DFT results

orthorhombic Pd2AlSn (Pmc21), superlattice, 1/1 stacking | r2SCAN | mean distance from Al to its 6 nearest neighbours 2.644 Å